Calculated properties

r2SCAN meta-GGA run on KIn₃O₂F₆ (P3̄m1) finished: average QTAIM charge of K = 0.92 e, average QTAIM charge of In = 2.07 e, average QTAIM charge of O = -1.22 e, average QTAIM charge of F = -0.78 e
r2SCAN meta-GGA run on Y₃FeGe₃ (C2/m) finished: average QTAIM charge of Y = 1.56 e, average QTAIM charge of Fe = -0.20 e, average QTAIM charge of Ge = -1.50 e
r²SCAN+rVV10 run on Sr₂PdAs₂ (C2/m) finished: average QTAIM charge of Sr = 1.41 e, average QTAIM charge of Pd = -0.64 e, average QTAIM charge of As = -1.09 e
r2SCAN meta-GGA run on ScNi₄Al₃ (R3̄m) finished: average QTAIM charge of Sc = 1.51 e, average QTAIM charge of Ni = -1.60 e, average QTAIM charge of Al = 1.64 e
r2SCAN meta-GGA run on SrSbO₂I (Cmcm) finished: average QTAIM charge of Sr = 1.62 e, average QTAIM charge of Sb = 1.86 e, average QTAIM charge of O = -1.36 e, average QTAIM charge of I = -0.76 e
r2SCAN meta-GGA run on Ca2AgAu2 (Immm) finished: average QTAIM charge of Ca = 1.41 e, average QTAIM charge of Ag = -0.44 e, average QTAIM charge of Au = -1.19 e
r²SCAN+U run on KMnSn₃O₈ (Cm) finished: average QTAIM charge of K = 0.89 e, average QTAIM charge of Mn = 1.86 e, average QTAIM charge of Sn = 2.55 e, average QTAIM charge of O = -1.30 e
r²SCAN+rVV10 run on Rb2Li2P2S6 (C2/m) finished: average QTAIM charge of Rb = 0.84 e, average QTAIM charge of Li = 0.88 e, average QTAIM charge of P = 1.30 e, average QTAIM charge of S = -1.01 e
r2SCAN meta-GGA run on Mg₆Ag₂Zn (Immm) finished: average QTAIM charge of Mg = 1.34 e, average QTAIM charge of Ag = -2.68 e, average QTAIM charge of Zn = -2.70 e
r2SCAN meta-GGA run on Ni₃GaB (P6₃/mmc) finished: average QTAIM charge of Ni = -0.08 e, average QTAIM charge of Ga = 0.38 e, average QTAIM charge of B = -0.14 e
r2SCAN meta-GGA run on aluminum monoxycarbide (Al₂CO) (P4̄m2) finished: average QTAIM charge of Al = 2.43 e, average QTAIM charge of C = -3.05 e, average QTAIM charge of O = -1.81 e
r2SCAN meta-GGA run on CsDy2Cu3S5 (Cmcm) finished: average QTAIM charge of Cs = 0.80 e, average QTAIM charge of Dy = 1.92 e, average QTAIM charge of Cu = 0.46 e, average QTAIM charge of S = -1.20 e
r2SCAN meta-GGA run on yttrium selenite (Y₂(SeO₃)₃) (P6₃/m) finished: average QTAIM charge of Y = 2.33 e, average QTAIM charge of Se = 2.12 e, average QTAIM charge of O = -1.23 e
r2SCAN meta-GGA run on PtAu₂Zn₆ (Fmmm) finished: average QTAIM charge of Pt = -0.97 e, average QTAIM charge of Au = -0.78 e, average QTAIM charge of Zn = 0.42 e
r2SCAN meta-GGA run on La₂Pd₃CuSn₄ (P4̄m2) finished: average QTAIM charge of La = 1.59 e, average QTAIM charge of Pd = -0.99 e, average QTAIM charge of Cu = -0.32 e, average QTAIM charge of Sn = 0.03 e
r2SCAN meta-GGA run on Zr6NbZn5 (Immm) finished: average QTAIM charge of Zr = 1.06 e, average QTAIM charge of Nb = -0.88 e, average QTAIM charge of Zn = -1.10 e
r2SCAN meta-GGA run on La₂Pt₃InSi₄ (P4̄m2) finished: average QTAIM charge of La = 1.58 e, average QTAIM charge of Pt = -1.72 e, average QTAIM charge of In = 0.32 e, average QTAIM charge of Si = 0.42 e
r2SCAN meta-GGA run on La₂YMg₃ (P4/mmm) finished: average QTAIM charge of La = 0.63 e, average QTAIM charge of Y = 0.94 e, average QTAIM charge of Mg = -0.73 e
r2SCAN meta-GGA run on Rb3YF6 (I4/mmm) finished: average QTAIM charge of Rb = 0.92 e, average QTAIM charge of Y = 2.36 e, average QTAIM charge of F = -0.85 e
r2SCAN meta-GGA run on Sr3Ag4Ge4 (Immm) finished: average QTAIM charge of Sr = 1.42 e, average QTAIM charge of Ag = -0.45 e, average QTAIM charge of Ge = -0.61 e
r²SCAN+rVV10 run on Rb4KTl3Br8 (R-3m) finished: average QTAIM charge of Rb = 0.83 e, average QTAIM charge of K = 0.84 e, average QTAIM charge of Tl = 0.67 e, average QTAIM charge of Br = -0.77 e
r2SCAN meta-GGA run on Mn2Pd9Au (P4/mmm) finished: average QTAIM charge of Mn = 0.98 e, average QTAIM charge of Pd = -0.20 e, average QTAIM charge of Au = -0.17 e
r2SCAN meta-GGA run on Sr₆CdSn(BO₃)₆ (R3̄) finished: average QTAIM charge of Sr = 1.66 e, average QTAIM charge of Cd = 1.37 e, average QTAIM charge of Sn = 2.61 e, average QTAIM charge of B = 2.40 e, average QTAIM charge of O = -1.57 e
r2SCAN meta-GGA run on Sc₈P₃OS₄ (R3̄m) finished: average QTAIM charge of Sc = 1.67 e, average QTAIM charge of P = -1.92 e, average QTAIM charge of O = -1.55 e, average QTAIM charge of S = -1.52 e